Crystal, Symmetry, Theory, Formation energy [eV/atom]
WMo2Si6, C222, r2SCAN, -0.37
LuBi2O4I, P4/mmm, r2SCAN+rVV10, -2.12